DFT results

Calculations on interstitial O in amorphous Ga-Zn oxide (Ga:Zn = 2:1) (at a site where it rests at charge 0 as a peroxide ion, with O bonded to Ga at 1.96 Å, Zn at 2.02 Å, and O bonded to Zn at 1.98 Å, Ga at 1.98 Å, Fermi level at the conduction band minimum, against ½O2) with HSE (remark: a learned potential made the glass; not checked against measurements, and a related check on crystals missed; a single hole may be bound too weakly; one site in one model; includes a lasting rearrangement of the glass) yield a charged-state formation energy (q = -1) of -0.02 eV.
With rev-vdW-DF2, we obtain for the cyclo-CCH2CH2CCHCH2CHCH adsorption structure on Ir(100) (remark: this method missed its lab check) a formation energy referenced to gas-phase CH4 and H2 of 6.09 eV.
With rev-vdW-DF2, we obtain for ZrF2* on Al-terminated D0₂₃ (tI16) ZrAl3(110) (remark: this method missed its lab check) a formation energy relative to Zr(s), HF(g) and H2(g) of -4.09 eV.
With RPBE//rev-vdW-DF2, we obtain for CH3O adsorbed on the Rh(111) surface with 1.3 preadsorbed acetylacetonate ligands per nm² (1.57 nm² cell, acac: acetylacetonate) (remark: the same calculation in rev-vdW-DF2 missed its lab check on clean surfaces) a formation energy (gas-phase references: CH4, H2O, H2) of 1.81 eV.
Calculations on Ga on Al's site near the interface of amorphous Al2O3 on amorphous InGa3Zn2O8 (1.8 Å into the amorphous Al2O3 from interface 1, at a site bonded to 4 O, Fermi level at the VBM of amorphous InGa3Zn2O8, against α-Ga and fcc Al) with r²SCAN (remark: one site in one model; not checked against measurements) yield a ΔHf (q = 0) of 2.82 eV.
Calculations on S at the O site near the interface of a-HfO2 on ML WS2 (0.7 Å into the amorphous HfO2 from interface 1, at a site bonded to 2 Hf, Fermi level at the VBM of monolayer WS2, against orthorhombic S8 and O2 molecules) with HSE06+D3(BJ) (remark: one site in one model; not converged with the cell's size; not checked against measurements) yield a ΔHf (q = +2) of 0.88 eV.
Calculations on one F atom replacing one O atom in a-InGaZnO4 (at an O site originally bonded to Ga at 1.82 Å, Zn at 2.01 Å, In at 2.11 Å, Fermi level at the conduction band minimum, against ½F2 and ½O2) with r²SCAN (remark: a learned potential made the glass; not checked against measurements; one site in one model; includes a lasting rearrangement of the glass) yield a charged-state formation energy (q = +1) of -0.82 eV.
Calculations on a Si vacancy close to the SiO2/strained Si0.75Ge0.25(110) interface (in-plane lattice constant of Si) (8.5 Å into the Si0.75Ge0.25 from interface 2, at a site bonded to 1 Ge + 3 Si, Fermi level at the VBM of Si0.75Ge0.25, against Si) with HISS (remark: one site in one model; not checked against measurements) yield a ΔHf (q = -1) of 4.91 eV.
Calculations on Al(C2H5)Cl(ads) on NiAl(100) with Al termination with optB88-vdW//rev-vdW-DF2 (remark: the same calculation in rev-vdW-DF2 missed its lab check) yield a formation energy (reference phases: Al(s), CH4(g), HCl(g), H2(g)) of -1.54 eV.
Calculations on missing oxygen atom in amorphous In-Ti oxide with an In-to-Ti atomic ratio of 5:1 (mean over sites, Fermi level at the conduction band minimum, against ½O2) with r²SCAN (remark: a learned potential made the glass; not checked against measurements; single trapped electrons weren't searched, and may be lower in hybrids) yield a charged-state formation energy (q = +2) of 2.65 eV.
With r²SCAN, we obtain for oxygen interstitial near the heterointerface of an amorphous Al2O3 film on amorphous In3GaZn2O8 (2.2 Å into the amorphous Al2O3 from interface 1, bonded to 1 Al + 1 In + 1 O at charge +2, bonded to 2 Al + 1 In at charge -2, Fermi level at the VBM of amorphous In3GaZn2O8, against O2 molecules) (remark: one site in one model; not converged with the cell's size; not checked against measurements) a ΔHf (q = -1) of 1.96 eV.
Calculations on SiBrN(CH3)2(ads) on Mo5Si3(110) with Si termination with RPBE//rev-vdW-DF2 (remark: the same calculation in rev-vdW-DF2 missed its lab check) yield a formation energy referenced to gas-phase CH4, NH3, SiH4, HBr and H2 of 1.01 eV.
With RPBE//rev-vdW-DF2, we obtain for SiH3SiH2SiH2 adsorbed on Si-terminated Mo3Si(110) precovered with 3.7 PF3 per nm² (1.35 nm² cell) (remark: the same calculation in rev-vdW-DF2 missed its lab check on clean surfaces) a formation energy referenced to gas-phase SiH4 and H2 of 0.48 eV.
With optB88-vdW//rev-vdW-DF2, we obtain for BH on Pt(111) (remark: the same calculation in rev-vdW-DF2 missed its lab check) a formation energy referenced to gas-phase BH3 and H2 of -2.23 eV.
With HSE, we obtain for H_i defect in amorphous In-Ge oxide, cation ratio In:Ge = 5:1 (mean over 3 sites with 1 In around the site, Fermi level at the conduction band minimum, against ½H2) (remark: a learned potential made the glass; not checked against measurements) a defect formation energy for q = -1, with only the hydride counted at q = -1 of 1.23 eV.
Calculations on the C-for-Si substitution in the near-interface region of the SiO2/4H-SiC(1-100) stack (1.3 Å into the 4H-SiC from interface 2, at a site bonded to 3 C + 1 O, Fermi level at the VBM of 4H-SiC, against graphite and Si) with HISS (remark: one site in one model; not checked against measurements) yield a ΔHf (q = +1) of 4.93 eV, a ΔHf (q = 0) of 5.00 eV, a ΔHf (q = -1) of 9.37 eV and a ΔHf (q = -2) of 13.43 eV.